β-SnSe, under 0.5 GPa / r²SCAN+rVV10 / longest distance from Se to its first shell of neighbours 2.996 Å / change in volume -1.354 %
Sn2Te2Se (Cmc2_1), uniaxially strained by -2.25% along [100] / DFT (PBEsol) / longest distance from Se to its first shell of neighbours 3.007 Å / mean transverse strain 0.874 %
SeS (P1) / HSE06+D3 / longest distance from Se to its first shell of neighbours 2.345 Å
Nb2Se3 (P2_1/m), biaxially strained by +3.6% in the (100) plane / DFT (r2SCAN) / longest distance from Se to its first shell of neighbours 3.150 Å / strain normal to the (100) plane -2.045 %
SnCd6S3Se4 (Cm), biaxially strained by -2% in the (001) plane / DFT (r2SCAN) / longest distance from Se to its first shell of neighbours 2.949 Å / strain normal to the (001) plane 1.869 %
C4H8N2O2Se (P-1), biaxially strained by +1% in the (010) plane / HSE06+D3 / longest distance from Se to its first shell of neighbours 1.931 Å / strain normal to the (010) plane -0.730 %
Sn2Au2Ag2SrBaSe8 (P2), biaxially strained by -1% in the (001) plane / hybrid DFT (HSE06) / longest distance from Se to its first shell of neighbours 2.561 Å / strain normal to the (001) plane 1.650 %
Co8P8Te5Se3 (P1), biaxially strained by -3% in the (001) plane / hybrid DFT (HSE06) / longest distance from Se to its first shell of neighbours 2.550 Å
HfSSe (C2/m), at 3 GPa / r²SCAN+D3(BJ) / longest distance from Se to its first shell of neighbours 2.648 Å / change in volume -7.011 %
WMoNbSSe5 (Cm), biaxially strained by +1.2% in the (001) plane / r²SCAN+D3(BJ) / longest distance from Se to its first shell of neighbours 2.603 Å / strain normal to the (001) plane -0.528 %
Nb2PtSe6 (C2/m), biaxially strained by -0.8% in the (010) plane / r²SCAN+D3(BJ) / longest distance from Se to its first shell of neighbours 2.729 Å / strain normal to the (010) plane 0.236 %
AlMg2NaSeS3 (Cm), biaxially strained by -2% in the (010) plane / hybrid DFT (HSE06) / longest distance from Se to its first shell of neighbours 2.810 Å / strain normal to the (010) plane 2.225 %
ZnHg5S4TeSe (Pm), under 2 GPa / DFT (r2SCAN) / longest distance from Se to its first shell of neighbours 2.668 Å / change in volume -3.320 %
Ge3Se2S (Amm2), biaxially strained by -1.6% in the (001) plane / r²SCAN+rVV10 / longest distance from Se to its first shell of neighbours 2.741 Å / strain normal to the (001) plane 1.018 %
Cu2GeSe3 (Cc), uniaxially strained by -0.5% along [100] / DFT (PBEsol) / longest distance from Se to its first shell of neighbours 2.506 Å / mean transverse strain 0.153 %
C2N2Se3 (Pnma), at 1 GPa / r²SCAN+D3(BJ) / longest distance from Se to its first shell of neighbours 2.349 Å / change in volume -6.178 %
TaSe2 (Fmm2), biaxially strained by -2% in the (010) plane / r²SCAN+D3(BJ) / longest distance from Se to its first shell of neighbours 2.576 Å / strain normal to the (010) plane 0.483 %
CuSiS2Se (C2/m), biaxially strained by +1.2% in the (001) plane / r²SCAN+rVV10 / longest distance from Se to its first shell of neighbours 2.431 Å
Pb4Cd2TeSSe4 (C2), -0.8% biaxial strain in the (100) plane / hybrid DFT (HSE06) / longest distance from Se to its first shell of neighbours 3.177 Å
TeSe (P1), +1% uniaxial strain along [100] / HSE06+D3 / longest distance from Se to its first shell of neighbours 2.593 Å
Nb2SeS (Cm), biaxially strained by -1% in the (001) plane / DFT (r2SCAN) / longest distance from Se to its first shell of neighbours 2.694 Å / strain normal to the (001) plane 0.825 %
CdHg2S2Se (Cmc21), at 4.5 GPa / hybrid DFT (HSE06) / longest distance from Se to its first shell of neighbours 2.614 Å / change in volume -6.653 %
Hf4TeSe3 (C2), +1.6% biaxial strain in the (010) plane / DFT (r2SCAN) / longest distance from Se to its first shell of neighbours 2.801 Å / strain normal to the (010) plane -1.390 %
TiZr3Se4 (Fdd2), biaxially strained by -2.4% in the (100) plane / DFT (r2SCAN) / longest distance from Se to its first shell of neighbours 2.762 Å / strain normal to the (100) plane 2.762 %
Sb8Se5STe6 (Cm), uniaxially strained by +3% along [100] / r²SCAN+D3(BJ) / longest distance from Se to its first shell of neighbours 2.915 Å / mean transverse strain -0.396 %
SnHfSe2Te2 (Pm), biaxially strained by -3% in the (001) plane / r²SCAN+D3(BJ) / longest distance from Se to its first shell of neighbours 2.805 Å / strain normal to the (001) plane 2.177 %
TiSe5 (Cmcm), under 1.5 GPa / r²SCAN+D3(BJ) / longest distance from Se to its first shell of neighbours 2.908 Å / change in volume -4.379 %
Cu3AsS2Se2 (Fmm2), biaxially strained by +1.6% in the (100) plane / DFT (r2SCAN) / longest distance from Se to its first shell of neighbours 2.441 Å / strain normal to the (100) plane -1.292 %
Zn7S3Se4 (Imm2), -1% biaxial strain in the (001) plane / DFT (r2SCAN) / longest distance from Se to its first shell of neighbours 2.443 Å / strain normal to the (001) plane 1.172 %
Bi4Se7S (Cm), -0.8% uniaxial strain along [010] / r²SCAN+D3(BJ) / longest distance from Se to its first shell of neighbours 2.947 Å / mean transverse strain 0.201 %
Sc5GeSeS4 (C2/m), +1.2% biaxial strain in the (010) plane / DFT (r2SCAN) / longest distance from Se to its first shell of neighbours 2.719 Å / strain normal to the (010) plane -0.368 %
SiSe2 (P21/c), -2% uniaxial strain along [010] / hybrid DFT (HSE06) / longest distance from Se to its first shell of neighbours 2.298 Å / mean transverse strain 0.905 %